DFT results

- T-phase (P42/nmc) ZrO2 (001) film with 6 layers of metal ions and vacuum on both sides, indexed on a 3.6 × 3.6 × 5.2 Å cell, with 1 × (O replaced by NH) on each face per 26 Å² cell: one-shot HSE06 on r²SCAN+rVV10 orbitals and geometries (remark: not checked against measurements; the bare film is only metastable) energy per O-to-NH exchange on the clean film by reaction with NH3 and loss of H2O (products minus reactants) 1.045 eV
- unsupported 6-cation-layer Hf0.5Zr0.5O2 (100) slab cleaved from the antipolar Pbca phase, indexed on a 10.0 × 5.2 × 5.1 Å cell, Hf and Zr in alternate planes, with 2 HF taken up on each face per 27 Å² cell: PBEsol on r²SCAN+rVV10 geometries (remark: not checked against measurements; the bare film is only metastable) binding energy per adsorbed HF relative to the pristine film (negative for favorable binding) -2.200 eV
- freestanding HfO2 membrane with (111) faces and 5 cation layers, derived from the centrosymmetric Pbcn polymorph, indexed on a 4.9 × 5.7 × 5.2 Å cell, with 2 H2O taken up on each face per 48 Å² cell: LDA on r²SCAN+rVV10 geometries (remark: the same calculation in r2SCAN+rVV10 missed its lab check; the bare film is only metastable; it may have no barrier to the lower form; only metastable) binding energy per adsorbed H2O relative to the pristine film (negative for favorable binding) -2.242 eV